Simulation summary

pyridine adsorbed on fluorinated bixbyite Y2O3(111), with 9.3 F per nm², molecular adsorption, coverage 0.52 nm⁻² / r2SCAN+rVV10 (remark: one of several forms of this termination) / shortest bond from adsorbate N to surface Y 2.53 Å